HSE06 run on NaRhSeS (P3m1) finished: theoretical energy band gap = 1.87 eV